DFT results

Task: estimate the r2SCAN+rVV10 result for a single Mn adatom on Rh(110) (remark: this method missed its lab check on metal adatoms; the slab's magnetism may be an artefact).
Answer: atomic adsorption energy with respect to the isolated atom (negative means binding) -4.213 eV